Simulation summary

compound  space group  case  method  remark  result
NbPt2Al  Fm-3m, #225  -  PET-OMAD-S (machine-learned potential)  -  enthalpy of formation -0.62 eV atom⁻¹
Cu2MoSe4  Fmm2, #42  -  r2SCAN+rVV10  -  a 7.793 Å; lattice parameter b 7.797 Å; lattice constant c 10.73 Å; crystal density 5.489 g cm⁻³; mean nearest-neighbour (NN) spacing 2.376 Å
PtW2Te3Se3  R3, #146  -  r2SCAN+rVV10  -  volume 24.3 Å³ per atom
Sc4P3Bi  Pm-3m, #221  -  DFT (PBEsol)  -  enthalpy of formation -1.19 eV atom⁻¹
ordered ZrPtSe2.5Te1.5  Pm, #6  uniaxial strain ∥ [100]: +1.6%  rev-vdW-DF2  -  volume 24.8 Å³ per atom
NbVTi4Si2C8  Pm, #6  -  HSE06 hybrid DFT  -  enthalpy of formation -0.13 eV atom⁻¹
pyrite PtN2  -  (001) biaxial strain, ε = +0.8%  HSE06 hybrid DFT  doubtful  harmonic average of the effective mass of holes over crystal directions 0.272 m_e
C16H11BrO  P1, #1  -  rVV10  -  harmonic average of the effective mass of holes over crystal directions 2.472 m_e; G_VRH 4.13 GPa; E_Hill 11.22 GPa; VRH Poisson's ratio 0.359
Bi3SbSeTe5  R3m, #160  (0001) biaxial strain, ε = +1%  rev-vdW-DF2  -  ΔE vs. the undeformed cell 1.290 meV/atom; average in-plane normal stress (+ tensile, − compressive) 0.620 GPa
PbMnC2O6  R-3m, #166  -  r2SCAN meta-GGA  -  maximum site-projected spin moment 4.550 Bohr magnetons
Sr2NiF6  P-3m1, #164  -  WC  -  maximum site-projected spin moment 1.638 Bohr magnetons
SrCaN4  C2  at 8 GPa  DFT (PBEsol)  -  DOS within ~0.2 eV of E_F 0.388 states/eV per atom